Calculated properties

V_O + 2H defect close to the a-Al2O3/1L-WSe2 interface, within non-crystalline Al2O3, 1.7 Å from interface no. 1 / r2SCAN+rVV10 (remark: one site in one model; a metastable level in HSE06; includes a wider rearrangement of the stack; the same calculation in HSE06 missed its lab check) / Fermi level at the +2/+1 charge-state crossover, relative to the monolayer WSe2 VBM: 1.12 eV